Calculated properties

Crystal; Case; Method; Remark; Result
dried amorphous SiO2 substrate with exposed, strained silicon sites and 1.4 × 10¹⁴ free OH groups per cm²; "C atom (bonded to 3 H and Si; C-Si 1.85 Å) of intact adsorbed SiMe2(NMe2)2, coverage = 0.69/nm2"; r²SCAN+rVV10; "one small patch, and a learned potential made the glass; the surface is metastable, as it has a lower form"; "shortest bond length C-H 1.09 Å; longest bond length C-H 1.10 Å; height above the adsorbate-free surface's top heavy atom 1.3 Å"
bare Ru(0001) slab; C atom (bonded to 2 H, C and S) of intact adsorbed EtSH, coverage = 0.99/nm2; r²SCAN+rVV10; at best metastable, as a reacted form is lower; "shortest bond length C-H 1.09 Å; longest bond length C-H 1.10 Å; bond length C-C 1.51 Å; bond length C-S 1.84 Å; height above the adsorbate-free surface's top heavy atom 3.2 Å"
bare Ir(111) slab; C atom (bonded to 3 H and C) of intact adsorbed acetic acid, coverage = 0.98/nm2; r²SCAN+rVV10; -; "shortest bond length C-H 1.08 Å; longest bond length C-H 1.09 Å; bond length C-C 1.49 Å; height above the adsorbate-free surface's top heavy atom 4.5 Å"
amorphous HfO2 with a surface OH density of 6.7 nm⁻²; "C atom (bonded to 3 H and Al; C-Al 1.99 Å) of intact adsorbed AlMe3, coverage = 0.84/nm2"; r²SCAN+rVV10; "one small patch, and a learned potential made the glass; a bond of the surface opens"; "shortest bond length C-H 1.09 Å; longest bond length C-H 1.10 Å; height above the adsorbate-free surface's top heavy atom 1.6 Å"
amorphous Al2O3 with a surface OH density of 7.2 nm⁻²; "C atom (in C2H5Zn; bonded to 3 H and C) of reacted ZnEt2 (split into C2H5Zn (on O) and C2H5 (on Al)), coverage = 0.45/nm2"; r²SCAN+rVV10; "one small patch, and a learned potential made the glass; the surface is metastable, as it has a lower form; other products may be lower"; "shortest bond length C-H 1.09 Å; longest bond length C-H 1.10 Å; bond length C-C 1.53 Å; height above the adsorbate-free surface's top heavy atom 1.4 Å"
bare Mo(110) slab; "C atom (in C2H5Zn; bonded to 2 H, C and Zn) of the adsorbed product of the step ZnEt2 → ZnEt* + Et*, coverage = 0.89/nm2"; r²SCAN+rVV10; the product may have lower forms; "shortest bond length C-H 1.09 Å; longest bond length C-H 1.10 Å; bond length C-C 1.53 Å; bond length C-Zn 1.97 Å; height above the adsorbate-free surface's top heavy atom 4.0 Å"
Si(100)-(2×1), with one H on each dimer atom; "C atom (in C4H9O; bonded to 2 H and 2 C; one of 2 alike) of reacted butanal (turned into C4H9O (with H from the slab, on Si)), coverage 0.85 per nm²"; r²SCAN+rVV10; other products may be lower; "shortest bond length C-H 1.09 Å; longest bond length C-H 1.10 Å; bond length C-C 1.52 Å; height above the adsorbate-free surface's top heavy atom 2.7 Å"
bare TiSi2 (001) substrate (C54 phase); C atom (bonded to 3 H and C) of intact adsorbed BuSH, coverage = 0.64/nm2; r²SCAN+rVV10; "the thin slab distorts; the surface is metastable, as it has a lower form"; "shortest bond length C-H 1.09 Å; longest bond length C-H 1.11 Å; bond length C-C 1.53 Å; height above the adsorbate-free surface's top heavy atom 2.9 Å"
bare NiSi(010), in the setting Pnma, whose b is the shortest axis; "C atom (in CH3Zn; bonded to 3 H and Zn, and to Ni of the surface) of reacted ZnMe2 (split into CH3Zn (on Ni and Si) and CH3 (on Si)), coverage 0.89 per nm²"; r²SCAN+rVV10; "the thin slab distorts; the surface is metastable, as it has a lower form; other products may be lower"; "shortest bond length C-H 1.09 Å; longest bond length C-H 1.10 Å; bond length C-Zn 2.05 Å; bond length C-Ni (to the surface) 2.27 Å; height above the adsorbate-free surface's top heavy atom 2.3 Å"
amorphous InGaZnO4 with a surface OH density of 6.9 nm⁻²; "C atom (bonded to 3 H and Zn; one of 2 alike) of intact adsorbed ZnMe2, coverage = 0.86/nm2"; r²SCAN+rVV10; "one small patch, and a learned potential made the glass; the surface is metastable, as it has a lower form"; "shortest bond length C-H 1.09 Å; longest bond length C-H 1.10 Å; bond length C-Zn 1.95 Å; height above the adsorbate-free surface's top heavy atom 0.7 Å"
bare Al(111) slab; "C atom (in C2H5Zn; bonded to 3 H and C) of reacted ZnEt2 (split into C2H5Zn (on Al) and C2H5 (on Al)), coverage = 0.91/nm2"; r²SCAN+rVV10; other products may be lower; "shortest bond length C-H 1.09 Å; longest bond length C-H 1.10 Å; bond length C-C 1.53 Å; height above the adsorbate-free surface's top heavy atom 4.1 Å"
clean NiAl(110); "C atom (bonded to 3 H and N; one of 8 alike) of intact adsorbed Zr(NMe2)4, coverage = 1.08/nm2"; r²SCAN+rVV10; -; "shortest bond length C-H 1.09 Å; longest bond length C-H 1.10 Å; bond length C-N 1.47 Å; height above the adsorbate-free surface's top heavy atom 3.1 Å"
bare W(110) slab; "C atom (in C3H9Si; bonded to 3 H and Si) of reacted SiMe3Cl (split into C3H9Si (on W) and Cl (on W)), coverage = 0.88/nm2"; r²SCAN+rVV10; other products may be lower; "shortest bond length C-H 1.09 Å; longest bond length C-H 1.10 Å; bond length C-Si 1.90 Å; height above the adsorbate-free surface's top heavy atom 3.4 Å"